At the r2SCAN level, the (11$\bar{2}$0) BaF$_{6}$Os surface [R$\bar{3}$m] (11.3 Å thick film) shows an ionization potential of 5.51 eV.